Simulation summary

HSE06 run on β-Ga2O3 (space group #12) finished: energy of formation = -1.96 eV/atom; vs measured: formation enthalpy -1079 kJ/mol
HSE06+D3 run on Te2O3F2 (space group #2) finished: volume = 14.3 Å³/atom
r²SCAN+rVV10 run on Sc4CNS2 (space group P2/m) finished: shear modulus = 105 GPa, Young's modulus = 253 GPa
r2SCAN run on InRhHf2 (space group #123), neutral Hf monovacancy, Hf-rich finished: defect formation energy = 1.18 eV
r2SCAN run on CaBa2P2 (space group #72) finished: electronic permittivity by r2SCAN = 7.08
r²SCAN+rVV10 run on HgMgSeS (space group #156) finished: volume = 25.7 Å³/atom
r²SCANh run on Ga26SbN27 (space group #225) finished: volume = 9.5 Å³/atom
r2SCAN run on Ho2CoC (space group Immm) finished: density = 8.34 g/cm³, states at Fermi level = 0.61 per eV per atom
HSE06 run on Mg6SiO8 (space group Fm-3m) finished: computed band gap = 6.85 eV
r²SCAN+rVV10 run on skippenite (Bi2TeSe2) (space group #166) finished: net moment = 0.00 μB/atom
r2SCAN run on GaInN2 (space group #122) finished: bulk modulus = 166 GPa
r²SCAN+rVV10 run on Ge3Se4 (space group P-1) finished: net moment = 0.00 μB/atom
r2SCAN run on AlV (space group #65) finished: density = 4.45 g/cm³, energy above competing phases = -3 meV/atom, cohesive energy = 4.44 eV/atom, states at Fermi level = 0.37 per eV per atom
r2SCAN run on V2TiN (space group #129) finished: shear modulus = 94 GPa, Young's modulus = 245 GPa
r²SCAN+rVV10, harmonic run on Al3Cu2Ba (space group #63) finished: lowest optical phonon at Γ (negative if imaginary) by r2SCAN = 91 cm⁻¹, highest phonon at Γ without the LO shift by r2SCAN = 358 cm⁻¹, lowest phonon among the waves that double the cell (negative if imaginary) by r2SCAN = 61 cm⁻¹, most imaginary phonon (negative, or 0 if there is none) by r2SCAN = 0 cm⁻¹, top of the phonon spectrum by r2SCAN = 358 cm⁻¹, mean phonon frequency by r2SCAN = 195 cm⁻¹
PBE0 run on Hf3GeO8 (space group I-42m) finished: band gap by PBE0 = 7.15 eV
r²SCAN+rVV10 run on Sn3BaS4 (space group #6) finished: density = 4.89 g/cm³, energy above competing phases = 43 meV/atom, cohesive energy = 4.08 eV/atom
r2SCAN run on BiCa6O8 (space group #225) finished: energy of formation = -2.77 eV/atom
the study of adsorption in BEEF-vdW (on RPBE's structures) run on (10-12) BiCuSr surface (space group #194) finished: spread of the adsorption energy of H over BEEF-vdW's ensemble = 0.14 eV, spread of the adsorption energy of CH3 over BEEF-vdW's ensemble = 0.19 eV, spread of the adsorption energy of H less that of CH3 over BEEF-vdW's ensemble = 0.08 eV
HSE06 run on Nb2TaO7F (space group #35), no spin finished: computed band gap = 3.86 eV
HSE06 run on Bi3Sr4 (space group #220) finished: computed band gap = 0.00 eV
r2SCAN run on RhNb5Ta6 (space group #71) finished: density = 13.03 g/cm³, energy above competing phases = 19 meV/atom, cohesive energy = 7.23 eV/atom, states at Fermi level = 0.93 per eV per atom
r2SCAN run on chalcopyrite CdGeAs2 finished: density = 5.51 g/cm³, cohesive energy = 2.82 eV/atom; vs measured: density 5.6 g/cm³ (chalcopyrite, pycnometric)
r²SCAN+U run on (1 1 -2) Fe7Ca2O11 surface (space group #12) (remark: with the H2O split) finished: adsorption energy of H2O = -1.65 eV